Compound & Space group & Case & Method & Remark & Result \\
\hline
amorphous Al2O3 with 7.2 OH/nm² & - & reaction O-H* + MoCp2H2 → O-MoH2(C5H5)* + CpH (MoCp2H2 = bis(cyclopentadienyl)dihydridomolybdenum) at a full inhibitor layer of bis(dimethylamino)dimethylsilane (bound by SiMe2(NMe2)2 + H* → SiC4H12N* + C2H7N; 1.8 per nm²), at a gas pressure of 10 Pa, in a 1.11 nm² simulation cell & transition-state theory on r2SCAN+rVV10 & not checked against measurements; one patch of a glass that a learned potential made; the slab has a lower form; with estimated vibrations & Arrhenius activation energy of the reaction from the adsorbed state (250 °C) 2.44 eV; log10 of the prefactor of the reaction from the adsorbed state in s⁻¹ (250 °C) 12.3; log10 of the rate constant of the reaction from the adsorbed state in s⁻¹ (250 °C) -11.2; log10 of the reverse rate constant in s⁻¹ (250 °C) 6.2; log10 of the reaction probability per collision (250 °C) -23.7 \\
interfacial Th in the Ir(111)/N-TiN(111) coincidence interface (N-terminated TiN) & - & Γ = 1/1.02 atoms/nm², 16:13 interface supercell, twisted by 13.9°, TiN lattice strained 0.8% and 0.8% & PBEsol & the same calculation in r2SCAN missed its lab check; an idealized interface, with no sites tried inside the TiN & Rice-Wang change in the work of separation per solute atom (negative if embrittling) (solute on the Ir fracture surface) -0.11 eV \\
(Zn, Hf)-codoped w-Al0.75Sc0.25N with Zn on 4.17% and Hf on 4.17% of cation sites & - & fully relaxed Al32Sc12Hf2Zn2N48 supercell, one special quasi-random structure & r2SCAN+rVV10 & - & density 3.871 g/cm³; effective polar phonon frequency (perpendicular to c) 609 cm-1; effective polar phonon frequency (along c) 499 cm-1 \\
amorphous SiO2 with 4.1 OH per nm² & - & reaction BuCCH → C6H9* + H* (by C-H scission, opening one of the surface's Si-O bonds; BuCCH = 1-hexyne), 1.45 nm² cell & HSE06-D3(BJ)//r2SCAN+rVV10 & not checked against measurements; one patch of a glass that a learned potential made; the slab has a lower form & reaction energy (from the separated reactants to the adsorbed products, with the surface annealed) -0.42 eV \\
amorphous oxide with a metal composition of In:Ga:Zn = 1:1:2 & - & O atom (bonded to 1 In, 1 Ga and 1 Zn; 3.10 Å from the defect) at an O vacancy (charge 0; the missing O was bonded to 1 Ga and 2 Zn; nearest metals Ga at 1.5 Å, Zn at 1.6 Å, Zn at 1.7 Å, Zn at 3.2 Å and Ga at 3.3 Å) & r2SCAN & such values missed their lab check; a learned potential made the glass & quadrupole coupling C_Q of ¹⁷O 4.82 MHz; field-gradient asymmetry η 0.59 \\
tetragonal hafnium silicate & I4_1/amd, no. 141 & vacancy on the Hf sublattice paired with H at an interstitial site, global-minimum configuration found for each charge state & DD-r2SCAN & not checked against measurements & relaxation volume (charge -1, Fermi level at the valence band top) 3.9 Å³; relaxation volume (charge -1, Fermi level at the conduction band bottom) 0.0 Å³; slope of the formation energy with tensile biaxial strain in the (001) plane (charge -1, Fermi level at the valence band top) -9 meV/%; slope of the formation energy with tensile strain under uniaxial stress along [100] (charge -1, Fermi level at the valence band top, minimum over orientations) -64 meV/%; slope of the formation energy with tensile strain under uniaxial stress along [100] (charge -1, Fermi level at the valence band top, maximum over orientations) 56 meV/% \\
Ru (0001), bare & - & reaction HfCpCl3 → C5H4Cl3Hf* + H* (by C-H scission; HfCpCl3 = trichloro(cyclopentadienyl)hafnium), simulation cell cross-section 1.01 nm² & optB88-vdW//r2SCAN+rVV10 & r2SCAN+rVV10 missed its lab check on barriers; the adsorbed molecule has a nearly broken bond & activation barrier (from the adsorbed state) 1.14 eV \\
amorphous In-Ga-Zn oxide (In:Ga:Zn = 4:1:1) & - & O atom (bonded to 3 In; 2.50 Å from the defect) at interstitial H (charge -1; as a hydroxyl; nearest metals In at 2.5 Å, Zn at 2.6 Å, In at 2.7 Å, In at 2.7 Å and In at 3.0 Å) & r2SCAN & such values missed their lab check; a learned potential made the glass; it may ionize in a larger cell; metals trap two of the electrons, and in HSE06 such forms are almost never as stable as charge +1 & quadrupole coupling C_Q of ¹⁷O 3.76 MHz; field-gradient asymmetry η 0.24 \\
surface-bound CH3OH on (001)-oriented, Mo/N-terminated beta-phase Mo2N & - & - & RPBE//rev-vdW-DF2 & the same calculation in rev-vdW-DF2 missed its lab check & adsorption energy (negative if bound) -0.33 eV; formation energy (against CH4(g), H2O(g) and H2(g)) 0.96 eV \\
gaseous BrNO & - & name: nitrosyl bromide & ωB97M-V//ωB97X-D3(BJ) & not checked against measurements & vertical ionization energy 10.47 eV; adiabatic ionization energy 9.81 eV; vertical electron affinity 1.44 eV; adiabatic electron affinity (the anion is in loosely held pieces) 2.40 eV \\
pair of neutral He and Tc atoms in vacuum & - & lowest electronic state found, classical scattering, repulsive part of the potential, Tc projectile on a stationary He target, lab-frame energy & scalar-relativistic r2SCAN & not checked against measurements & nuclear stopping cross section (at 2546 eV) 299 eV Å²; nuclear stopping cross section (at 7638 eV) 462 eV Å²; nuclear stopping cross section (at 25461 eV) 631 eV Å²; nuclear stopping cross section (at 76383 eV) 662 eV Å² \\
silicon-rich hydrogenated amorphous silicon nitride (SiN:H) with 13% H (modelled as Si52N56H16) & - & reaction Si-N + HF → Si-F + H-N of one molecule with one Si-N bond, at one 1.85 Å bond picked for a low transition state, with the attacked Si bonded to 4 N, and the leaving N to 3 Si at angles of 110° and 131° to the bond & PBE0-D3(BJ) on r2SCAN+rVV10 geometries & the same calculation in r2SCAN+rVV10 missed its lab check on reaction energies; the glass is a bond-switching model; the molecule splits at another bond first & reaction energy (from the free gas and the empty glass, negative if favourable) -1.68 eV \\
pair of neutral Mg and La atoms in vacuum & - & for the lowest state found, signed by the polarity of the lanthanum end & scalar-relativistic r2SCAN & - & dipole moment (0.25 Å apart) -1.01 D; dipole moment (0.3 Å apart) -1.47 D; dipole moment (0.35 Å apart) -2.22 D; dipole moment (0.4 Å apart) -3.17 D; dipole moment (0.45 Å apart) -1.33 D; dipole moment (0.5 Å apart) -0.40 D \\
Ga-substituted Si3Ge (P-4m2, 1.04% of Si atoms replaced, dopant density 3.8×10²⁰ cm⁻³) & - & ordered alloy, periodic array of neutral dopants, site beside 2 Si and 2 Ge, at the undoped r2SCAN lattice, site symmetry mm2, no spin-orbit coupling & TASK on r2SCAN geometries & not checked against measurements; another form is close in energy, and other methods may prefer it & energy of the conduction valley at 0.33 of the way from Γ to Z relative to the band edge (undoped host) 0.254 eV; change on doping in the energy of the conduction valley at 0.33 of the way from Γ to Z relative to the band edge 0.000 eV \\
reaction SiN(CH3)2* → N(CH3)2* + Si* on Si/Ti-terminated C54-TiSi2(131) (axes a < b < c) & - & - & RPBE//rev-vdW-DF2 & - & activation barrier from the adsorbed reactant 0.28 eV \\
aqueous oxidation of the Si-Si bond of Si(OH)F-Si on an edge of a ten-atom cage cut from silicon and capped with H, as on a (100) face (a cluster model of silicon) by peracetic acid & - & extra explicit H2O: 3, etchant: 1 mol/L, reaction type: multistep oxidation & B3LYP-D4/C-PCM & this method missed its lab check & Gibbs energy rise at 25 °C (between the two points that set ωB97M-V's barrier) 62.9 kJ/mol \\